Simulation summary

* GaAl2As3 (Cmc21): r2SCAN+D3(BJ)-ATM orientationally averaged effective hole mass (harmonic average) 0.272 m₀
* Nb$_{2}$CP$_{2}$ (C2/m): rVV10 lowest zone-center optical phonon frequency (negative if imaginary) 129.2 cm^-1
* wurtzite Si$_{0.5}$Ge$_{0.5}$, 2 GPa: r2SCAN meta-GGA computed E$_{g}$ (direct) 0.856 eV
* HfGe$_{2}$N$_{4}$ (I$\bar{4}$2d): DFT (PBEsol) volume 11.5 A^3/atom
* hexagonal Sc3In (P63/mmc): PET-OMAD-S (machine-learned potential) ΔE$_{f}$ -0.33 eV atom⁻¹
* CuAuZnPbSe4 (I-4): r2SCAN meta-GGA computed E$_{gap}$ 0.00 eV
* Cs$_{2}$MgICl$_{3}$ (Immm): r2SCAN meta-GGA orientationally averaged effective hole mass (harmonic average) 1.327 m₀, highest zone-center phonon frequency of the computed cell 246.0 cm^-1
* ordered In$_{0.4}$Ga$_{0.4}$Al$_{0.2}$P (Imm2): PET-OMAD-S (machine-learned potential) Hill-averaged shear modulus G$_{H}$ 36.10 GPa, Young's modulus E in the Hill approximation 93.00 GPa, ν$_{H}$ 0.288, Vickers hardness (empirical model) 5.450 GPa, isotropic aggregate V$_{P}$ 5.420 km/s, v$_{t}$ (polycrystal) 2.957 km/s
* BaHfBi2O8 (C2/m): GW (G0W0@r2SCAN) computed E$_{g}$ (direct) 2.011 eV
* Sn$_{3}$SSe$_{2}$ (C2/c): DFT (PBEsol) ΔE$_{f}$ -0.45 eV atom⁻¹
* Mo$_{2}$IrCuAl$_{2}$ intermetallic (F222): r2SCAN+SOC electronic DOS in a window of about ±0.2 eV centered on the Fermi energy 0.406 states/eV per atom
* MgCdHg2Se4 (I-42m): r2SCAN meta-GGA volume 28.5 A^3/atom
* Mg4ZnSe5 (R3m), +3% uniaxial strain along [1-100], other dimensions held: SevenNet-l3i5 (machine-learned potential) strain-induced change in total energy 5.570 meV per atom, tension-positive uniaxial stress 2.253 GPa
* V$_{3}$Fe intermetallic (Pm$\bar{3}$n): r2SCAN+rVV10 volume 12.2 A^3/atom
* Li$_{2}$AgAsS$_{4}$ (I$\bar{4}$2m), +3% (100) biaxial strain: HSE06 hybrid DFT computed E$_{gap}$ 2.55 eV
* MnRhPtAl intermetallic (F$\bar{4}$3m): DFT-LDA ΔE$_{f}$ -0.62 eV atom⁻¹
* CuZnAs (copper zinc arsenide) (P6$_{3}$mc), +0.8% (11$\bar{2}$0) biaxial strain: HSE06 hybrid DFT lowest zone-center optical phonon frequency (negative if imaginary) 39.06 cm^-1
* Nb$_{5}$Ag intermetallic (Cmmm): optPBE-vdW volume 18.1 A^3/atom
* MgScCu$_{4}$ intermetallic (F$\bar{4}$3m): HISS computed E$_{gap}$ 0.00 eV
* Cs$_{2}$PbBr$_{2}$At$_{2}$ (I4/mmm), 1.5 GPa: DFT-LDA volume 41.6 A^3/atom
* cubic BaNbO$_{3}$, 10 GPa: WC electronic DOS in a window of about ±0.2 eV centered on the Fermi energy 0.225 states/eV per atom
* SnPt2Se6 (P-3m1), +1.5% biaxial strain in the (0001) plane: OFR2 electronic DOS in a window of about ±0.2 eV centered on the Fermi energy 0.123 states/eV per atom
* Al$_{6}$WO$_{12}$ (aluminum tungsten oxide) (R$\bar{3}$): r2SCAN+D3(BJ) computed E$_{gap}$ 3.57 eV
* Nb$_{4}$Co$_{4}$Ga$_{2}$BiSb (I$\bar{4}$): HSE06 hybrid DFT computed E$_{gap}$ 1.29 eV